Calculated properties

- Ag7In6 in R-3m: DFT-HSE06 calculated band gap 0.00 eV
- Mg-Rh-Au compound Mg2RhAu in P4/mmm, (110) surface plane, 6.9 Å thick layer: HISS+SOC calculated band gap 0.00 eV
- zirconium cobalt chloride (Zr6CoCl15) in Im-3m, V_Cl⁰ (site 1 of 2), 44-atom supercell: DD-RSH-CAM net spin moment of the cell 1 μB
- rhodium palladium arsenide (RhPdAs) in P4/nmm: DFT-PBEsol formation energy -0.46 eV per atom
- magnesium titanium iridium boride (Mg2TiIr5B2) in P4/mbm, C_B, substituted fraction x = 1/8: DFT-PBEsol (remark: doubtful) substitution energy 2.23 eV
- ScSi in Pnma, Al substituting for Si, 1 in 16: DFT-HSE06 density of states within about 0.4 eV of the Fermi level 0.376 states/eV per atom
- cadmium tin mercury selenide (CdSnHg2Se4) in Pmn21, (010) surface plane, 15.0 Å thick layer: HSE12s (remark: doubtful: the k-mesh, or the interpolation on it, may be too coarse) ionization energy 4.91 eV
- VSn2S5Se in Cm, sheet, 1 layer: HSE06+D3(BJ) calculated band gap 0.38 eV
- strontium hafnium zirconium oxide (Sr2HfZrO6) in I4/m: DFT-PBEsol static dielectric constant 40.7
- sodium technetium iodide (Na2TcI6) in R-3, two-dimensional crystal, 1 ML: r²SCAN+rVV10 mean distance to the nearest neighbour 2.813 Å, height between the outermost atoms 3.232 Å, lattice constant a 7.473 Å
- Au4Cu2Zn3 in C2/m: DFT-r2SCAN bulk modulus 138 GPa
- scandium gallium aluminum nitride (ScGaAl6N8) in Pm, V_Al⁰ (site 1 of 6), 32-atom supercell: DFT-HSE06 (remark: doubtful: the cell, or its vacuum, may be too small for this result) calculated widest gap near the Fermi level 2.179 eV, calculated gap between filled and empty levels 1.699 eV, net spin moment of the cell 1 μB, largest spin moment on one atom 0.626 μB